Formula, Symmetry, Case, Functional, Remark, Result
reaction step from Zn(C2H5)* and PtF6* to Zn(C2H5)F* and PtF5* on the Pt(111) facet, -, -, harmonic transition-state theory on RPBE//rev-vdW-DF2, "the path may rise further; a lower minimum lies just before the saddle; only an estimate, as no saddle converged; further bonds break past the saddle", log10 of the forward rate constant in site⁻¹ s⁻¹ at 200 °C and unit coverages 6.2; log10 of the forward rate constant in site⁻¹ s⁻¹ at 300 °C and unit coverages 7.0; log10 of the forward rate constant in site⁻¹ s⁻¹ at 400 °C and unit coverages 7.6
S-substituted polar orthorhombic Hf0.5Zr0.5O2 (Pca2_1) with S on 1.56% of the anion sites, -, "no applied stress, one quasirandom Hf16Zr16O63S supercell, lowest-energy route found for polarity inversion of 32 f.u., path unconstrained", r²SCAN+rVV10, not checked against measurements, "transition-state energy for polarization switching, relative to the initial polar state 44.9 meV per formula unit"
pristine molybdenum (110) substrate, -, "C atom (bonded to 2 C and Co, and to Mo of the surface) of intact adsorbed dicobalt hexacarbonyl tert-butylacetylene, surface coverage 0.65 nm⁻²", RPBE ΔSCF on r²SCAN+rVV10 geometries, "its lab check passed, but had no case like this; partly dissociated, with a bond stretched by over 18%", "C 1s binding energy (referenced to the Fermi level, calibrated to one measured line) 283.46 eV"
BP (F-43m) with 3.12% of the P atoms replaced by C (1.3×10²¹ cm⁻³), -, "periodic dopants in charge state q = 0, undoped lattice parameters from r2SCAN, w/o SOC", TASK on r²SCAN geometries, not checked against measurements, penetration of the Fermi level into the valence band of the impurity-free host with as many holes in a uniform negative background 0.404 eV
gaseous SiH2(CF3), -, name: dihydrido(trifluoromethyl)silicon, binary-encounter-Bethe (BEB) theory on G0W0 levels//ωB97X-D3(BJ), not checked against measurements, total EI cross section (70 eV) 8.56 Å²; total EI cross section (100 eV) 8.76 Å²; total EI cross section (200 eV) 7.54 Å²; total EI cross section (500 eV) 4.76 Å²; total EI cross section (1000 eV) 2.98 Å²
the gas-phase dissociative ionization e⁻ + SbCl2(OiPr) → SbCl(OiPr) + Cl⁺ + 2 e⁻, -, -, r²SCAN-D4//ωB97X-D3(BJ), not checked against measurements, thermodynamic threshold energy at 0 K 16.61 eV
gas-phase oxidative addition Cu(hfac) + SiH2Cl2 → Cu(SiH2Cl)(hfac)Cl, -, hfac: hexafluoroacetylacetonate, r²SCAN-D4//ωB97X-D3(BJ), "the same calculation in ωB97M-V missed its lab check on transition metals' reaction enthalpies; a species has a lower, rearranged form; a species is a high-lying triplet, not what would really form", enthalpy of reaction at 298 K 96.5 kJ mol⁻¹
α-cristobalite SiO2(101) terminated by 4.9 non-geminal single silanol groups per nm², -, "reaction O-BEt2* + O3 → O-BEt(OOOEt)* (oxidant's insertion; following O-H* + BEt3 → O-BEt2* + C2H6; the grafted B is bonded to one O of the surface), 1.63 nm² surface cell", r²SCAN+rVV10, -, zero-point vibrational energy (ZPVE) correction to the reaction energy of the product relative to the separated reactants 0.16 eV
atomic H adsorbed on Al/Rh-terminated RhAl(110) precovered with 8.9 CH3 per nm², -, surface cell area 1.01 nm², rev-vdW-DF2, -, net adsorbate charge (Bader partitioning of the electron density) -0.30 e; adsorption-induced work function change -0.07 eV; largest harmonic frequency of the adsorbed species 1390 cm⁻¹
polar orthorhombic (Pca21) Hf0.5Zr0.5O2 with Ba on 6.25% of the cation sites and Nb on 12.5% of the cation sites, -, "stress-free, one quasi-random Hf13Zr13Nb4Ba2O64 cell, single domain, axis 1 the long one and 3 along the polarization as counted from fluorite", r2SCAN meta-GGA, not checked against measurements, "piezoelectric coefficient d33 -1.6 pm/V; piezoelectric coefficient d31 -9.0 pm/V; piezoelectric coefficient d32 -4.3 pm/V; piezoelectric coefficient d15 -6.3 pm/V; piezoelectric coefficient d24 7.3 pm/V; clamped-film piezoelectric coefficient d33,f along c -5.10 pm/V"
pristine cobalt (0001) substrate, -, "N atom (bonded to N, and to 3 Co of the surface) of intact adsorbed N2O, surface coverage 1.19 nm⁻²", RPBE ΔSCF on r²SCAN+rVV10 geometries, "at best metastable, as a reacted form is lower", "N 1s binding energy (referenced to the Fermi level, calibrated to one measured line) 397.83 eV"
"lone Br atom on free-standing 2D h-BN with a 6-atom ring vacancy, the pore rim of 6 atoms each carrying one H", -, -, RPBE-D3(0) on r²SCAN+rVV10 geometries, "r2SCAN+rVV10 missed the one such barrier measured; partly strain, at r2SCAN+rVV10's lattice constant", "transition-state energy for permeation relative to the free atom 0.50 eV; transition-state energy for passing through the sheet, relative to ½ Br2 1.62 eV; penetration TS energy referenced to an adatom on the defect-free sheet 0.98 eV"
rutile titanium dioxide, -, "iridium at the titanium position, spin magnetic moments of 2 and 3 μB in charge states +3 and +2, respectively", DD-r²SCAN + one-dimensional multiphonon theory with HSE06 coupling, "the spin is unsure; depends on the cell's size; the host also self-traps holes; other routes probably dominate; such values missed their lab check badly, and real capture can be far faster", "direct multiphonon hole capture cross-section at 300 K, charge state +2 1.5e-20 cm²"
hexagonal osmium, P63/mmc, Y solute atom at an Os lattice site near the I2 SF on (0001), RPBE on r²SCAN geometries, not checked against measurements, segregation energy at the site closest to the fault plane (negative = bound) -1.131 eV
zinc selenide, -, "germanium at the zinc position, energetically preferred configuration in each charge state", HSE06 hybrid DFT, not checked against measurements, (+1/0) charge transition level above the VBM at -1.5% hydrostatic volume change 1.292 eV; (+1/0) charge transition level above the VBM at +1.5% hydrostatic volume change 1.246 eV; thermodynamic transition level ε(+1/0) relative to the valence band maximum under -2% biaxial strain in the (001) plane 1.230 eV; thermodynamic transition level ε(+1/0) relative to the valence band maximum under +2% biaxial strain in the (001) plane 1.140 eV; (+1/0) charge transition level above the VBM at -1% strain under uniaxial stress along [110] 1.227 eV; (+1/0) charge transition level above the VBM at +1% strain under uniaxial stress along [110] 1.233 eV
the reaction Hdmap* → dmap* + H* on Al/Cu-terminated θ-CuAl2(101), -, "Hdmap: 1-dimethylamino-2-propanol, dmap: 1-dimethylamino-2-propoxide", harmonic transition-state theory on RPBE//rev-vdW-DF2, -, "log10(k_f/s⁻¹) at 200 °C 10.3; log10(k_f/s⁻¹) at 300 °C 10.8; log10(k_f/s⁻¹) at 400 °C 11.2; log₁₀(k_−1/s⁻¹), reverse step, per site with θ = 1 for each reacting adsorbate, T = 300 °C 3.5; log10 of the probability of reaction per surface impingement from the gas at 300 °C -6.6"